DFT results

Within PBEsol, NbP2Ta [Pmm2] (+1.6% uniaxial strain along [010]) is found to have an electronic density of states near the Fermi level (within about 0.2 eV) of 0.171 states/eV per atom.
Within WC, a two-dimensional crystal of HfSe6SnZr is found to have an E_vac − E_CBM of 5.67 eV.
A sheet of Hg6Si2O7 (-1.2% uniaxial strain along a shortest lattice vector) was studied in PBE, where its IP equals 5.58 eV.
Ge4PbSi3 [P3m1] was studied in revPBE, where its electronic density of states near the Fermi level (within about 0.4 eV) equals 0.143 states/eV per atom.
Within LDA, BaSnZr2O6 [Pmm2] (remark: doubtful) is found to have a harmonic mean of the directional hole effective masses of 2.061 m₀.
Al2AsIn6P7 [P3m1] was studied in PBEsol+D3(BJ) (remark: doubtful: it includes the strain energy of another functional's geometry), where its enthalpy of formation equals -0.21 eV per atom.
Within AM05, O6Pb2TiZr [P4/mmm] is found to have a conduction-band effective mass of 0.76 m₀.
Within PBE+D3(BJ), Mo2S3Se [P3m1] (+2.4% uniaxial strain along [11-20]) is found to have a V/N of 18.1 Å^3/atom.